Calculated properties

Al1 N1, antimony atom occupying a nitrogen lattice site (Sb_N), charge -1, spin 1/2, about Cs symmetry, nucleus: Al with 4 N at 1.86 to 1.93 Å and 1 Al at 2.63 Å, 2.63 Å from the atom with the most spin, mean of 2 alike by DD-PBE0 on HSE06 geometries => ²⁷Al nuclear quadrupole coupling constant (NQCC) 3.11 MHz, Voronoi spin population of the atom 0.106 electrons
Ti(CH₃)Cl₃ adsorbed on the Al-terminated Al₃Ti(110) surface pre-covered by 10.0 Cl nm⁻², 1.4 nm² cell by optB88-vdW//rev-vdW-DF2 (remark: the same calculation in rev-vdW-DF2 missed its lab check on clean surfaces; the surface itself rearranges; an adsorbed state may be short-lived; the layer has a lower arrangement that the search missed; may include a further rebuilding of the surface; the clean surface was searched harder than the layer; it binds differently on the clean surface) => adsorption energy penalty vs. the clean surface (positive = weaker binding) 1.66 eV
Ru (P63/mmc), B-O pair (interstitial B and interstitial O), 96-site supercell by r2SCAN (remark: not checked against measurements; may not be converged with the cell's size; only an order of magnitude, with no vibrational entropy) => log10 of the equilibrium association constant K = [XY]/([X][Y]) in dilute solution at 100 °C (pair and free-solute concentrations per host atom) 1.7, log10 of the equilibrium association constant K = [XY]/([X][Y]) in dilute solution at 400 °C (pair and free-solute concentrations per host atom) 1.4
zinc-blende SiC, beryllium atom occupying a silicon lattice site (Be_Si), net spin 1 μB at charge -1 and 0 μB at charge -2 by DD-r²SCAN => transition level ε(−/2−) measured from the VBM 1.41 eV, transition level ε(−/2−) measured down from the CBM 1.19 eV; vs lab value: SiC (phase not stated): defect level above the valence band = 0.42 eV (for Be, Hall mobility, acceptor, one of two levels of double acceptor, simplified analysis, Hall measurements)